Calculated properties

amorphous 3:1:1 indium-gallium-zinc oxide, Ga atom (neighbours O at 1.80, 1.85 and 1.85 Å; nearest metal In at 3.02 Å; 1.98 Å from the defect) at an O vacancy (charge +1; the missing O was bonded to 3 In and 1 Ga; nearest metals In at 1.9 Å, Ga at 2.0 Å, In at 2.7 Å, In at 2.7 Å and In at 3.6 Å); LAK on r2SCAN geometries (remark: not checked against measurements; a learned potential made the glass; the isotropic part lacks core polarization; this form is never the stable one in HSE06); isotropic hyperfine coupling a_iso of gallium-69 447 MHz; smallest-magnitude principal value of the ⁶⁹Ga hyperfine tensor 405 MHz; ⁶⁹Ga hyperfine tensor eigenvalue of second-largest magnitude 411 MHz; largest-magnitude ⁶⁹Ga A-tensor principal component 526 MHz
organosilicate glass (SiCOH) with 25% of the bridging O atoms replaced by CH2 (Si32C16O48H32 supercell), reaction Si-C + HCl → Si-Cl + H-C of one molecule with one Si-C bond, at one 1.87 Å bond picked for a low transition state, with the attacked Si bonded to 2 O and 2 C, and the leaving C to 2 H and 2 Si at angles of 108°, 108° and 120° to the bond; rev-vdW-DF2 on r2SCAN+rVV10 geometries (remark: not checked against measurements; the glass is a bond-switching model); initial-state energy (molecule next to the bond) referenced to the free gas and the bare glass -0.26 eV
gas-phase reaction Ru(chd)(CO)2 + Si(NH2)4 → RuH(NHSi(NH2)3)(chd)(CO)2, second reactant: a molecular model of an amino group; surface modeled: silicon nitride; chd: 1,3-cyclohexadiene; ωB97X-D3(BJ) (remark: a species has a lower, rearranged form; the path may end in a higher isomer of the product); distance in the product between the formerly bonded H and N atoms 3.66 angstrom; Mayer's bond order for the ruptured hydrogen-nitrogen bond in the reaction product 0.02; new Ru–H bond length in the product 1.61 angstrom; product Mayer bond order for the newly created Ru–H bond 0.77; new Ru–N bond length in the product 2.14 angstrom; product Mayer bond order for the newly created Ru–N bond 0.64
a-Al2O3, reaction Al-O + CH3OH → Al-OCH3 + H-O of one molecule with one Al-O bond, at one 1.73 Å bond picked for a low transition state, with the attacked Al bonded to 4 O, and the leaving O to 3 Al at angles of 127° and 134° to the bond; transition-state theory on r2SCAN+rVV10 (remark: not checked against measurements; a learned potential made the glass; other bonds change too; may be several orders of magnitude too high; the search is unsure in glasses with a metal; includes the molecule's move from another atom, where it may react more easily; the attacked bond doesn't fully break; no tunnelling or back reaction); log10 of the first-order rate constant in s⁻¹ at 25 °C for a molecule adjacent to the bond 8.9
interstitial H near the a-HfO2/a-InGaZn4O7 interface, 4.7 Å into the amorphous HfO2 from interface 1, bonded to 1 O at charge +1, bonded to 3 Hf at charge -1, Fermi level at the VBM of amorphous InGaZn4O7, against H2 molecules; HISS (remark: one site in one model; not checked against measurements); E_f (q = +1) -4.57 eV; E_f (q = 0) 2.97 eV; E_f (q = -1) 4.67 eV
Bi-substituted rutile TiO2 (8-f.u. supercell, 2 Bi_Ti, 1 oxygen vacancy), lowest arrangement found, stress-free, space group Cm, the ideal rutile cell's axes a ≤ b; PBEsol on r2SCAN+rVV10 geometries (remark: not checked against measurements); average BEC of O along a -2.67 e; mean O BEC along b -2.67 e; Born effective charge along c averaged over all O ions -3.22 e
H-adsorbed wurtzite ZnO(10-10) (6.0 atoms/nm², initially bare), 1.34 nm² cell; r2SCAN+rVV10; broken back-bond count per simulation cell 0.0
AlH3(N(CH3)3)* → AlH3* + N(CH3)3* on the Co(0001) surface; RPBE//rev-vdW-DF2 (remark: this method puts whole depositions too far uphill); reaction energy E_rxn, non-interacting separate adsorbates 1.25 eV
amorphous 4:1:1 indium-gallium-zinc oxide, In atom (bonded to 5 O; to 6 O without the defect; 2.49 Å from the defect) at an O vacancy holding two H (charge 0; as two H on metals; the missing O was bonded to 2 In, 1 Ga and 1 Zn; nearest metals Ga at 2.0 Å, In at 2.4 Å, Zn at 2.4 Å, In at 2.5 Å and In at 3.2 Å); DFT-r2SCAN (remark: not checked against measurements; a learned potential made the glass; with the core hole its sign may differ); In 1s binding energy shift in the initial-state approximation, relative to the In mean in the pristine film 0.23 eV; In 1s binding energy shift without final-state effects, relative to the same atom in the absence of the defect 0.37 eV
amorphous Si3N4, surface groups: 4.3 NH2/nm² + 4.3 NH/nm², MoO2Cl2 adsorbed on a full inhibitor layer of 1,2,4-triazole (bound by triazole + NH2* → C2H2N3* + NH3; 3.4 per nm²), less one molecule per cell,, 1.16 nm² cell; rev-vdW-DF2//r2SCAN+rVV10 (remark: not checked against measurements; one patch of a glass that a learned potential made; the slab has a lower form); ΔE_ads for the molecularly adsorbed state (negative = stable) -1.24 eV
InCl3(ads) on freestanding ML-MoS2, coverage 0.72 per nm², intact; RPBE-D3//r2SCAN+rVV10 (remark: not checked against measurements; counts from the monomer, though the vapour can be largely dimers); adsorbate binding energy E_b (more negative = stronger binding) -0.81 eV
clean Mo(110), reaction [C5H7O2]* + MoCp2H2 → H* + [C5H7O2]MoH(C5H5)2* (MoCp2H2 = bis(cyclopentadienyl)dihydridomolybdenum) at a full inhibitor layer of acetylacetone (enol) (bound by Hacac → C5H7O2* + ½ H2; 3.3 per nm²), less one molecule per cell,, 1.54 nm² cell, gas at 10 Pa; transition-state theory on rev-vdW-DF2//r2SCAN+rVV10 (remark: not checked against measurements; from a constrained structure, not a true saddle; with estimated vibrations); log10 of the rate constant from the adsorbed state in s⁻¹ at 250 °C -35.2
underdense amorphous InGaZnO4 of density 5.24 g/cm³, O atom (bonded to 2 In and 1 Ga; to 2 In, 1 Ga and 1 Zn without the defect; 2.57 Å from the defect) at an O vacancy (charge 0; the missing O was bonded to 2 In, 1 Ga and 1 Zn; nearest metals Ga at 1.6 Å, Zn at 1.7 Å, In at 2.5 Å, In at 3.2 Å and Ga at 3.8 Å); LAK on r2SCAN geometries (remark: such values missed their lab check; a learned potential made the glass); ¹⁷O quadrupolar coupling constant C_Q 3.64 MHz
CHCHCHCHC* + O* -> CHCCHCHC* + OH* on W (110); RPBE//rev-vdW-DF2; energy barrier measured from the isolated adsorbed reactants 1.63 eV
the first transition state in the aqueous cleavage of the Si-O bond of SiF3-OSi(OSiH3)3 (a cluster model of SiO2) by H3PO4, 3 further explicit waters, etchant at 1 mol/L, associative path; at this point: Si-O forms; ωB97M-V/SMD//B3LYP-D4; Wiberg bond order between the central Si and the leaving O 0.74; IAO partial charge of the central Si 2.08 e; IAO partial charge of the leaving oxygen atom -1.01 e; Wiberg bond order (WBO) of the forming silicon–oxygen bond 0.22
clean β-Ga2O3(010), reaction Ga* + TiCl4(g) → [1 Ti in Ga's place, with 1 Cl adsorbed]* + GaCl3(g) at a top Ga atom (originally bonded to 3 O), 1.37 nm² cell; rev-vdW-DF2//r2SCAN+rVV10 (remark: not checked against measurements; the surface is metastable, as it has a lower form); conversion reaction energy -1.93 eV